First-principles data

According to PW6B95-D3(BJ)//ωB97X-D3(BJ), the gas-phase metathesis of TaI₅ with SiH₃N(CH₃)₂ to form Ta(N(CH₃)₂)I4 and SiH₃I (remark: not checked against measurements) has an enthalpy of the singlet transition state relative to the separated reactants at 298 K of 20.8 kJ mol⁻¹. At the ωB97M(2)//PBE0-D3(BJ) level, the gas-phase reaction InMe2(iBu) → InHMe2 + Me2C=CH2 (remark: not checked against measurements) shows a ΔH‡ (298 K), one step of 132.6 kJ mol⁻¹. At the CCSD(T)//PBE0-D3(BJ) level, the gas-phase reaction Y(NEtMe)3 + NH3 → Y(NH2)(NEtMe)2 + HNEtMe (remark: not checked against measurements; the saddle lies below the separated products; the reactants first form a complex; the barrier from the reactants' complex may be much higher) shows an apparent enthalpy barrier of the single step at 298 K, relative to infinitely separated reactants of -61.9 kJ mol⁻¹. According to ωB97M(2)//PBE0-D3(BJ), the gas-phase reaction Sb(NEt2)3 → SbH(NEt2)2 + EtN=CHMe (remark: not checked against measurements) has a ΔH‡ (298 K), one step of 253.7 kJ mol⁻¹. At the PW6B95-D3(BJ)//ωB97X-D3(BJ) level, the gas-phase reaction Si(CH3)2(N(CH3)2)2 + SiF(OH)(OSiH3)2 → Si(CH3)2(N(CH3)2)(OSiF(OSiH3)2) + HN(CH3)2 (second reactant: a molecular model of a silanol beside a fluoride; surface modeled: silica) (remark: not checked against measurements; part of the path wasn't followed, so the barrier may be higher) shows an enthalpy of the singlet transition state relative to the separated reactants at 298 K of 12.6 kJ mol⁻¹. According to CCSD(T)//ωB97X-D3(BJ), CrO₂Cl₂ + Si₂H₆ → CrH(O)₂Cl + SiH₃SiH₂Cl (gas-phase ligand exchange) (remark: not checked against measurements; its basis overbinds saddles with such heavy atoms, so the barrier is probably too low) has an enthalpy of the singlet transition state relative to the separated reactants at 298 K of 92.1 kJ mol⁻¹. According to ωB97M-V//ωB97X-D3(BJ), the gas-phase reaction SiCl3(CH2CH2CH3) + Si(O)(OSiH3)3 → SiCl3(CHCH2CH3) + Si(OH)(OSiH3)3 (second reactant: a molecular model of a non-bridging oxygen, which is an Si-O radical; surface modeled: silica) (remark: not checked against measurements) has a ΔH‡ (298 K, doublet path, vs. separated reactants) of -22.4 kJ mol⁻¹. According to PBE0-D3(BJ), the gas-phase reaction Mo(OMe)6 + H2O → Mo(OH)(OMe)5 + MeOH (remark: not checked against measurements; the barrier from the reactants' complex may be much higher) has an apparent enthalpy barrier of the single step at 298 K, relative to infinitely separated reactants of 58.5 kJ mol⁻¹ and an activation entropy at 298 K and 1 bar for a single step, relative to separated reactants of -178 J/(mol K). At the ωB97M(2)//PBE0-D3(BJ) level, the gas-phase reaction SbH3 + H2O → SbH2(OH) + H2 (remark: not checked against measurements; the barrier from the reactants' complex may be much higher) shows an apparent enthalpy barrier of the single step at 298 K, relative to infinitely separated reactants of 175.9 kJ mol⁻¹. At the RPBE//PBE0-D3(BJ) level, the gas-phase reaction cyclo[C(CH2CH3)(SiH3)CHCHCHCH] → cyclo[CH(CH2CH3)CHCHCHCH] + SiH2 (remark: the same calculation in ωB97M-V missed its lab check on main-group barriers) shows an enthalpy of activation at 298 K for a single step of 239.9 kJ mol⁻¹. At the ωB97M(2)//PBE0-D3(BJ) level, the gas-phase reaction TeH(OH) → Te + H2O (remark: not checked against measurements; the products need a change of spin) shows a ΔH‡ (298 K), one step of 169.5 kJ mol⁻¹. At the PBE0-D3(BJ)//ωB97X-D3(BJ) level, the gas-phase abstraction Ru(chd)(CO)3 + OH → Ru(cyclo[CH2CHCHCHCHCH])(CO)3 + H2O (chd: 1,3-cyclohexadiene) (remark: the same calculation in ωB97M-V missed its lab check on activation energies) shows a ΔH‡ (298 K, doublet path, vs. separated reactants) of -21.7 kJ mol⁻¹.